Computed values

We ran r²SCAN on VNiRuAl in F-43m and found that its interband ε2 (3 eV) is 26 and its interband ε2 (5 eV) is 8.4.